crystal, system, method, Bader atomic charge of B in layer 1 [e], net Bader charge on the B atom in the second atomic layer [e], "net atomic charge of B from Bader analysis, third layer [e]", "boron Bader charge, fourth atomic layer [e]", sixth-layer B Bader charge [e]
clean GaSb(110), "neutral B atom on Ga's site, 1.58 nm² cell", r2SCAN+rVV10, -0.37, -0.36, -0.34, -0.33, -0.33